Computed values

At the DFT-r2SCAN level, K2COS2·2H2O [P1] shows a r2SCAN high-frequency relative permittivity of 2.71.